DFT results

Cs2Sr2PAs in P4mm, Si dopant on an As site, with 25% silicon by LC-ωPBE (remark: doubtful: differences from other cells or methods may come from unequal k-meshes, smearings or other settings) → largest spin moment on one atom 0.483 μB
B3 BeS, Ir dopant on a Be site, substitution level 1/27 by HSE06 (remark: doubtful) → largest spin moment on one atom 1.461 μB
strontium hafnium oxide SrHfO3 in R-3, neutral Sr vacancy, 30-atom supercell by r²SCAN → largest spin moment on one atom 0.272 μB
intermetallic TaRu3Co2Al4 in Amm2 by HSE06 (remark: doubtful) → largest spin moment on one atom 1.042 μB
strontium uranium copper sulfide Sr2UCu2S5 in C2/m by HSEsol → largest spin moment on one atom 1.866 μB
In6N4PAs in P3m1, neutral As antisite on the In site (site 5 of 6), 36-atom supercell by PBE0 → largest spin moment on one atom 0.000 μB
Tm, (001)-oriented film, roughly 8 Å in thickness, outermost Tm sites occupied by Y by LDA (VWN) → largest spin moment on one atom 1.199 μB
VH4O2I2 in C2/m by r²SCAN → largest spin moment on one atom 2.576 μB
CuSiO3 in Pmma by r²SCAN+D3(BJ)+SOC (remark: not the ground state) → largest spin moment on one atom 0.693 μB, largest orbital moment on one atom, in size 0.026 μB
yttrium cobalt phosphide YCo2P2 in P4/nmm, (100) slab, 7.7-Å-thick slab by r²SCAN (remark: doubtful) → largest spin moment on one atom 0.143 μB
Mg4VO5 in I4/m by rMS-RPBEl (remark: not the ground state) → largest spin moment on one atom 2.613 μB
francium chromium selenide FrCrSe2, (11-20)-oriented film, about 8 Å thick, orientation given in the ordered crystal's axes, with sodium in place of the outermost francium by HSE06 → largest spin moment on one atom 3.236 μB
cadmium cobalt fluoride CdCo2F6 in P-31m, (10-10) slab, 17.9-Å-thick slab by HSEsol → largest spin moment on one atom 2.733 μB
titanium manganese gallium carbide TiMnGaC in P6_3mc, (10-10) slab, 5.1-Å-thick slab by PBEsol (remark: doubtful) → largest spin moment on one atom 1.756 μB
orthorhombic CuGeO3 by r²SCAN+rVV10 (remark: not the ground state) → largest spin moment on one atom 0.715 μB
K2MnI5 in I4mm, (100) surface, 4.2 Å film by r²SCAN → largest spin moment on one atom 4.101 μB
manganese tantalum fluoride MnTa2F12 in P-1, ultrathin sheet, 2 monolayers by rVV10 → largest spin moment on one atom 4.361 μB
manganese cobalt sulfide Mn2CoS6 in C2/m by HSE12s → largest spin moment on one atom 3.626 μB
lithium iron oxide LiFeO3 in Pnna, (100) slab, 7.1-Å-thick slab by r²SCAN+rVV10 (remark: not the ground state) → largest spin moment on one atom 2.176 μB
orthorhombic perovskite CaRuO3, (001) slab, 7.9-Å-thick slab by HSEsol (remark: doubtful: the result may have an error that comes from the set-up or the analysis) → largest spin moment on one atom 1.234 μB
nickel cobalt oxide NiCo2O4 in I4_1/amd, Pt dopant on a Ni site, substitution level 1/4 by r²SCAN → largest spin moment on one atom 1.570 μB
PuP in Fm-3m by r²SCAN → largest spin moment on one atom 4.692 μB [measured: ordered moment 0.77 μB (NaCl type, for Pu, neutron diffraction)]
HfZr2S4Se2 in P-3m1, neutral Se vacancy, 63-atom supercell by mTASK → largest spin moment on one atom 0.288 μB
Fe in Fm-3m, (001) slab, 6.8-Å-thick slab by PBEsol (remark: doubtful) → largest spin moment on one atom 2.560 μB
BaMnS2O8 in P321 by rev-vdW-DF2+U → largest spin moment on one atom 4.689 μB
CrClBr2 in C2/m, ultrathin sheet, 1-layer by LDA → largest spin moment on one atom 3.017 μB
barium calcium ruthenium oxide Ba2CaRuO6 in I4/m by HISS (remark: not the ground state) → largest spin moment on one atom 1.266 μB
strontium plutonium oxide SrPuO4 in R-3m by MS-B86bl → largest spin moment on one atom 2.541 μB
sodium chromium selenide NaCrSe2 in R3m by r²SCAN → largest spin moment on one atom 3.088 μB [measured: NaCrSe2 (R-3m): ordered moment 2.36 μB (for Cr, powder neutron diffraction)]
GdAlO3 perovskite by PBEsol → largest spin moment on one atom 6.864 μB [measured: ordered moment 6.1 μB (for Gd, below 0.83 of the Néel temperature, neutron diffraction)]
FeGeOS in P2_12_12_1, (010) slab, 3.6-Å-thick slab by PBEsol → largest spin moment on one atom 0.000 μB
mercury manganese fluoride HgMnF6 in C2/m by LDA → largest spin moment on one atom 2.636 μB